Calculated properties

With r2SCAN meta-GGA, we obtain for a nanosheet of Ge4Se3Te [P21/m, #11] (2L) a VBM depth below vacuum of 4.75 eV.

With HSE06 hybrid DFT, we obtain for neutral V_Ag (site 4 of 5) in Al3InAg12 [P4/mmm, #123] (supercell size: 32 atoms) a density of states within about 0.4 eV of the Fermi energy of 0.282 states/eV per atom.

Calculations on Hf_Sc in C15 Al2Sc [Fd-3m, #227] (site fraction 1/8) with r2SCAN meta-GGA yield a density of states within about 0.4 eV of the Fermi energy of 0.478 states/eV per atom.

Calculations on Y_Ti in Ti3Se4 [P63/m, #176] (site fraction 1/12) with r2SCAN meta-GGA yield a substitution energy E_sub of -0.72 eV.

Calculations on a thin (110)-oriented layer of GaNi3Mn (thickness ≈ 8 Å, indices referred to the ordered cell, Pd substituted for the outermost Ni) with HISS yield a calculated bandgap of 0.00 eV.

With HISS, we obtain for a (11-20)-oriented InZr4GeN2 surface [P-6m2, #187] (slab thickness = 8.1 Å) a density of states within about 0.2 eV of the Fermi energy of 0.374 states/eV per atom.

Calculations on PbPdYb [P-62m, #189] with revTPSS yield a density of states within about 0.4 eV of the Fermi energy of 0.450 states/eV per atom.

With DFT (PBEsol), we obtain for a neutral Co vacancy in Ba2Cu2CoO2S2 [I4/mmm] (36-atom cell, from the pure elements) a formation energy of -0.35 eV.

Calculations on neutral V_Pt (site 1 of 3) in Pt3PdGe2 [Pmc21, #26] (24-atom cell, chemical potentials of the pure elements) with HSE06 hybrid DFT (remark: doubtful: it includes the strain energy of another functional's geometry) yield a formation energy of 1.17 eV.

Calculations on a (1 1 0)-oriented YK2O6I surface [Fm-3m, #225] (slab thickness = 5.8 Å) with HSE12 yield an electron affinity (EA) of 2.76 eV.

Calculations on Bi4Ga3InBa4 [P3m1, #156] with r2SCAN meta-GGA yield a directionally averaged hole effective mass (harmonic mean) of 0.348 m0 and an excess enthalpy over a mechanical mixture of P3m1 BaGaBi and P3m1 BaInBi of 4.443 meV per atom.

With revPBE0, we obtain for a neutral Br vacancy (site 2 of 2) in CsK2Br3 [Immm] (30-atom cell) a calculated widest band gap in the vicinity of the Fermi level of 4.339 eV, a calculated gap between the highest occupied and lowest unoccupied levels of 1.330 eV, a total spin magnetic moment of the cell of 1 μB and a largest atomic spin magnetic moment of 0.010 μB.

Calculations on Ni3Fe2Mn2 [R3m, #160] with r2SCAN meta-GGA yield a density of states within about 0.4 eV of the Fermi energy of 0.759 states/eV per atom, a spin polarization ratio near the Fermi energy of -54.15 % and a largest atomic spin magnetic moment of 3.575 μB.

Calculations on VCa6S4O4 [I4/mmm, #139] with DFT (PBEsol) yield a magnetic moment of 0.07 μB/atom.

Calculations on Sb2Se3S [Cm] with TM (remark: doubtful: it includes the strain energy of another functional's geometry) yield a heat of formation of -0.26 eV/atom.

With HISS+SOC, we obtain for Li2CsSb [Pmmn, #59] a calculated bandgap of 1.54 eV.

Calculations on SnCa2Sb2 [C2/m, #12] with PET-MAD-S 1.6 (machine-learned potential) yield a volume of 29.5 Å³/atom.

Calculations on C substituting for P in Ti2PBi [P63/mmc] (1 in 8) with r2SCAN meta-GGA yield a substitution energy E_sub of 1.41 eV.

With HSE06 hybrid DFT, we obtain for La_Ta in baddeleyite-type TaNO (site fraction 1/8) a substitution energy E_sub of 2.81 eV.

Calculations on a (0 1 0)-oriented BiAlCa2O6 surface [P21/c, #14] (slab thickness = 11.1 Å) with DFT (PBEsol) yield a surface energy per unit area of 1.28 J/m².

Calculations on Ba8Ir4AlGa3 [R3m] with HSE12s yield a density of states within about 0.4 eV of the Fermi energy of 0.825 states/eV per atom and an excess enthalpy over a mechanical mixture of R3m Ba2IrAl and R3m Ba2IrGa of -0.595 meV per atom.

With DFT (PBEsol), we obtain for Ta substituting for Cu in delafossite CuAlO2 [R-3m] (6.25% Ta) a calculated widest band gap in the vicinity of the Fermi level of 0.712 eV and a calculated gap between the highest occupied and lowest unoccupied levels of 0.213 eV.

Calculations on P_Se (site 4 of 4) in Pt5SSe4Te5 [P3m1, #156] (site fraction 1/12) with SOGGA11 yield a density of states within about 0.4 eV of the Fermi energy of 0.388 states/eV per atom.

With DFT (PBEsol), we obtain for Re_Nb in D022 niobium trialuminide (site fraction 1/9) a density of states within about 0.4 eV of the Fermi energy of 0.238 states/eV per atom.